First-principles data

Ir(cod)Cp adsorbed on Ir(211) precovered with 1.6 (Cp) per nm² (1.82 nm² cell, cod: 1,5-cyclooctadiene) was studied in RPBE//rev-vdW-DF2 (remark: the same calculation in rev-vdW-DF2 missed its lab check on clean surfaces), where its formation energy (against Ir(cod)Cp(g)) equals 0.14 eV and its change in adsorption energy relative to the clean surface (positive = weaker binding) equals 1.42 eV.